First-principles data

SevenNet-0 (machine-learned potential) predicts that K substituting for Rb in Rb2NaHoF6 [Fm-3m] (1 in 6) has a substitution energy of 0.09 eV.